{"compound": "Ni10Cu2Zn4N3", "space_group": "I4/mmm, No. 139", "method": "DFT-r2SCAN", "volume [Å³/atom]": 10.6}
{"compound": "rhombohedral lanthanum aluminate", "method": "DFT-HSE06", "calculated band gap [eV]": 5.48, "observed": "band gap = 5.6 eV (perovskite)"}
{"compound": "holmium stannate", "space_group": "Fd-3m, No. 227", "method": "r2SCAN+rVV10", "bulk modulus [GPa]": 196}
{"compound": "Ca2AgCd3As4", "space_group": "P-3m1, No. 164", "method": "DFT-r2SCAN", "formation energy [eV/atom]": -0.65}
{"compound": "LiZn2AlSe4", "space_group": "I-42m, No. 121", "method": "DFT-r2SCAN", "formation energy [eV/atom]": -1.05}
{"compound": "ScHf5O11(OH)", "space_group": "P21/c", "method": "DFT-r2SCAN", "bulk modulus [GPa]": 188}
{"compound": "Ni2CuSi(001) surface", "space_group": "P4/mmm, No. 123", "system": "non-spin-polarized", "method": "DFT-r2SCAN", "surface energy [J/m2]": 1.87}
{"compound": "KBiWMoO8", "space_group": "I-4", "method": "r2SCAN+rVV10", "magnetic moment [μB/atom]": 0.00}